DFT results

When SiH$_{2}$Cl$_{2}$ on bare alpha-MoO$_{3}$(010) (coverage 0.77 per nm², reacted: split into SiHCl2 (on O) and H (on O), 1 Si-H bond opened) is calculated with rev-vdW-DF2//r2SCAN+rVV10 (remark: not checked against measurements; electrons probably enter the slab's conduction band, so it's sensitive to the cell and method; other products may be lower), the reactive adsorption energy relative to the gas-phase molecule (negative = exothermic) is -1.87 eV.